## ReW2MoO12 [P4mm]
PBEsol results
remark: doubtful
mean distance to the nearest neighbour: 1.810 Å
lattice constant c: 7.820 Å

## AlCu [P4/mmm, no. 123], (110) face, 5.9 Å film
PBEsol results
mean distance to the nearest neighbour: 2.559 Å
distance between the film's outermost nuclei: 4.111 Å
shortest distance between two atoms: 2.524 Å

## wurtzite-derived ZnSiN2, (010) face, 15.6 Å film
PBEsol results
mean distance to the nearest neighbour: 1.792 Å
distance between the film's outermost nuclei: 14.49 Å
shortest distance between two atoms: 1.652 Å

## NiAg [Pm-3m], (110) surface, 8.5 Å film
PBEsol results
mean distance to the nearest neighbour: 2.564 Å
distance between the film's outermost nuclei: 6.979 Å
shortest distance between two atoms: 2.556 Å

## InN, (10-10) face, 9.2 Å film
PBEsol results
mean distance to the nearest neighbour: 2.094 Å
distance between the film's outermost nuclei: 7.187 Å
shortest distance between two atoms: 2.041 Å

## B20 MnSi, (001) face, 4.5 Å film
PBEsol results
mean distance to the nearest neighbour: 2.336 Å
distance between the film's outermost nuclei: 2.991 Å
shortest distance between two atoms: 2.305 Å

## HfPtGe2 [Pmn2_1, no. 31], (100) face, 7.7 Å film
PBE results
mean distance to the nearest neighbour: 2.616 Å
distance between the film's outermost nuclei: 6.202 Å
shortest distance between two atoms: 2.462 Å

## RuIrSi4 [R-3m], (11-20) surface, 3.8 Å film
PBEsol results
mean distance to the nearest neighbour: 2.348 Å
distance between the film's outermost nuclei: 2.413 Å
shortest distance between two atoms: 2.312 Å

## TaSi3C2Ge2 [P3m1], (11-20) surface, 6.7 Å film
PBEsol results
mean distance to the nearest neighbour: 2.025 Å
distance between the film's outermost nuclei: 6.800 Å
shortest distance between two atoms: 1.812 Å

## ordered Ga0.75Al0.25N [P3m1, no. 156], (11-20) face, 4.8 Å film
PBE results
mean distance to the nearest neighbour: 1.870 Å
distance between the film's outermost nuclei: 3.298 Å
shortest distance between two atoms: 1.802 Å

## CsICl2 [R-3m, no. 166], (11-20) face, 15.0 Å film
LDA results
mean distance to the nearest neighbour: 2.763 Å
distance between the film's outermost nuclei: 12.24 Å
shortest distance between two atoms: 2.527 Å

## TiNiGe [Pnma, no. 62], (100) face, 9.2 Å film
LDA results
mean distance to the nearest neighbour: 2.333 Å
distance between the film's outermost nuclei: 8.289 Å
shortest distance between two atoms: 2.240 Å